DFT results

Crystal  Symmetry  Functional  Result
FeTaO4  Pnc2  r2SCAN + SOC  magnetocrystalline anisotropy constant 0.30 MJ/m³
La2MnFe2  C2/m  r2SCAN + SOC  magnetocrystalline anisotropy constant 0.40 MJ/m³; magnetic anisotropy energy (MAE) 0.092 meV per magnetic atom
K2MnRh2S6  C2/m  r2SCAN + SOC  magnetocrystalline anisotropy constant 0.0057 MJ/m³; magnetic anisotropy energy (MAE) 0.0084 meV per magnetic atom
BaV2As2  I4/mmm  r2SCAN + SOC  magnetocrystalline anisotropy constant 0.12 MJ/m³; magnetic anisotropy energy (MAE) 0.043 meV per magnetic atom
FeNiPt  C2  r2SCAN + SOC  magnetocrystalline anisotropy constant 1.21 MJ/m³; magnetic anisotropy energy (MAE) 0.15 meV per magnetic atom; magnetic anisotropy field HK 2.4 T; magnetic hardness parameter √(K/(μ₀M_s²)) 0.98; upper bound on (BH)_max 317 kJ/m³
Ti3Mn2Ir  P4/mmm  r2SCAN + SOC  magnetocrystalline anisotropy constant -0.016 MJ/m³; magnetic anisotropy energy (MAE) -0.0042 meV per magnetic atom
AcFePoO6  P-31c  r2SCAN + SOC  magnetocrystalline anisotropy constant 0.12 MJ/m³; magnetic anisotropy energy (MAE) 0.10 meV per magnetic atom
β-LaNi5H7  -  r2SCAN + SOC  magnetocrystalline anisotropy constant -0.47 MJ/m³; magnetic anisotropy energy (MAE) -0.077 meV per magnetic atom